First-principles data

* amorphous In-Ga oxide (In:Ga = 1:2), O atom (bonded to 1 In and 3 Ga; to 3 Ga without the defect; 3.55 Å from the defect) at an O vacancy (charge 0; the missing O was bonded to 1 In and 2 Ga; nearest metals Ga at 1.7 Å, In at 1.8 Å, Ga at 2.4 Å, Ga at 3.4 Å and Ga at 3.4 Å): LAK on r2SCAN geometries (remark: such values missed their lab check; a learned potential made the glass; it may ionize in a larger cell) quadrupole coupling C_Q of ¹⁷O 2.09 MHz